crystal, space group, method, remark, formation energy referenced to the P-3m1 phases of Ca3SeTe2 and Ba3SeTe2 [meV per atom]
Ca5Ba4Se3Te6, C2, r2SCAN+D4, doubtful: it includes the strain energy of another functional's geometry, 55.25